Simulation summary

Mg3Ba on amorphous Al2O3 by DFT-r2SCAN (remark: a learned potential made the glass; this method failed a lab check: effective work function on HfO₂) => WF_eff 3.31 eV
interface between BiW and a-ZrO₂ by DFT-r2SCAN (remark: a learned potential made the glass; this method failed a lab check: effective work function on HfO₂) => WF_eff 4.33 eV
interface between NiSc and a-HfSiO₄ by DFT-r2SCAN (remark: a learned potential made the glass; this method failed a lab check: effective work function on HfO₂) => WF_eff 3.75 eV
interface between Zr₃Ba and a-SiO₂ by DFT-r2SCAN (remark: a learned potential made the glass) => WF_eff 2.81 eV, electrode work function (WF) after interface cleavage 2.23 eV